Calculated properties

r²SCAN+rVV10 run on 3-hexyne adsorbed on bare Ru(0001), molecular adsorption, coverage 0.99 nm⁻² (remark: this method missed its lab check) finished: adsorption energy (negative if bound) = -3.57 eV